Simulation summary

Task: estimate the r2SCAN result for Ba2MgAu4Ge3 (P-4m2).
Answer: shear elastic modulus 27.3 GPa, Young's modulus 72.1 GPa, ν 0.32, D_calc 9.39 g/cm^3, K 68.1 GPa and universal anisotropic index 0.56